According to HSE06, the (001) surface of TiTa6W5 (space group Immm) (20.5 Å film) has a density of states within about 0.2 eV of the Fermi level of 0.704 states/eV per atom.
At the WC level, a slab model of the (0001) surface of intermetallic Mn2Ga2Sn (about 15 Å thick (on the ordered crystal's own axes)) shows a density of states within about 0.2 eV of the Fermi level of 0.701 states/eV per atom, a spin polarisation near the Fermi level of -29.37 % and a largest spin moment on one atom of 2.776 μB.
At the GGA-PBEsol level, the (100) face of intermetallic HfPd2Cu (space group I4/mmm, no. 139) (3.9 Å film) (remark: doubtful) shows a density of states within about 0.2 eV of the Fermi level of 0.995 states/eV per atom.
At the GGA-PBEsol level, nickel boride (NiB4) (space group R-3m, no. 166) shows a density of states within about 0.2 eV of the Fermi level of 0.176 states/eV per atom, a shear modulus (Hill average) of 165.7 GPa, a Young's modulus (Hill average) of 410.6 GPa, an elastic constant C11 of 404.4 GPa, an elastic constant C12 of 134.3 GPa and an elastic constant C13 of 189.2 GPa.
According to GGA-PBEsol, the (110) face of vanadium tin sulfide (VSnS4) (space group Imma, no. 74) (4.9 Å film) has a density of states within about 0.2 eV of the Fermi level of 0.259 states/eV per atom and a largest spin moment on one atom of 0.162 μB.
At the HSE06 level, the (10-11) face of intermetallic Au7Ag6 (space group R-3m, no. 166) (4.6 Å film) (remark: doubtful: the k-mesh, or the interpolation on it, may be too coarse) shows a density of states within about 0.2 eV of the Fermi level of 0.209 states/eV per atom.
At the HSE06 level, a slab model of the (10-10) surface of hafnium zirconium carbide (HfZr2C3) (about 11 Å thick ({211} on the underlying cubic axes), with Ge for the outermost C) shows a density of states within about 0.2 eV of the Fermi level of 0.187 states/eV per atom.
According to HSEsol, the (10-11) face of intermetallic Ti2V4W3 (space group P-3m1, no. 164) (10.2 Å film) has a density of states within about 0.2 eV of the Fermi level of 0.464 states/eV per atom, a spin polarisation near the Fermi level of -22.49 % and a largest spin moment on one atom of 2.366 μB.